We ran r2SCAN on the (01-14) surface of Cr2Ru3Al (P-3m1) and found that its work function is 4.33 eV.
When PaYCeO<sub>6</sub> (Cmmm, no. 65) is calculated with r2SCAN, the bulk modulus is 204 GPa.
When CuBiBaF<sub>7</sub> (Pna2<sub>1</sub>, no. 33) is calculated with r2SCAN, the largest atomic moment is 0.75 μB, the magnetisation is 0.00 T and the lead of parallel spins over the best other order is -16 meV per magnetic atom.
We ran HSE06 on K<sub>2</sub>CuMn<sub>2</sub>S<sub>4</sub>H (Cm, no. 8) and found that its calculated band gap is 3.02 eV.
When Ga<sub>3</sub>CrV<sub>5</sub>N<sub>3</sub> (C2/m, no. 12) is calculated with r2SCAN, the largest atomic moment is 2.30 μB, the magnetisation is 0.00 T and the size of the spin polarisation at Fermi level is 0.00 %.
When Mn<sub>2</sub>Ba<sub>2</sub>KAs<sub>3</sub> (Cmcm, no. 63) is calculated with r2SCAN, the largest atomic moment is 4.12 μB, the magnetisation is 0.00 T and the lead of parallel spins over the best other order is -167 meV per magnetic atom.
We ran r2SCAN on Ir<sub>22</sub>Nb<sub>3</sub>Ta<sub>3</sub> (R3, no. 146) and found that its shear modulus is 219 GPa and its Young's modulus is 543 GPa.
When Co<sub>2</sub>MgY (Pmma, no. 51) is calculated with r2SCAN, the formation energy is -0.10 eV/atom.